Q: What does HSE06 give for W migration by the interstitial mechanism in Si2N2O (Cmc21) (path: the lowest for long-range travel along one line, charge +2) (remark: a change of spin could lower the barrier; the supercell may bias an open shell's anisotropy; not checked against measurements)?
A: The biaxial strain sensitivity of the activation energy for migration, (001) plane, tension positive is -111 meV/% and the strain coefficient of the migration energy under uniaxial tension along [100] is -17 meV/%.

Q: What does r²SCAN give for Fe migration by the interstitial mechanism in alpha-quartz GeO2 (P3121) (path: the lowest for long-range travel along one line, charge +3) (remark: the supercell may bias an open shell's anisotropy; not checked against measurements)?
A: The biaxial strain sensitivity of the activation energy for migration, (001) plane, tension positive is -45 meV/%, the smallest signed change in migration barrier per unit tensile strain over all orientations, uniaxial stress along [100] is -38 meV/% and the upper limit over orientations of the slope of hopping barrier versus tensile strain, uniaxial loading along [100] is 23 meV/%.